Y5N (space group R-3m) was studied in hybrid DFT (HSE06), where its average DOS within approximately ±0.4 eV of the Fermi level equals 0.890 states/eV per atom.
Within r²SCAN+rVV10, Ge2Si2C (space group Cm) is found to have a calculated energy gap of 0.00 eV.
A free-standing 2D crystal of SbTeBr (space group P3m1) (1L) was studied in rVV10, where its CBM effective mass equals 0.16 m_0.
In substituting for Sn in SnGeSi10 (space group Pmm2) (1 in 4) was studied in DFT (r2SCAN), where its unit cell dimension a equals 3.913 Å, its cell length b equals 3.900 Å, its c equals 16.83 Å, its average nearest-neighbor distance at the 4-coordinate dopant site equals 2.560 Å and its ΔV/V (per-atom volumes) equals -0.044 %.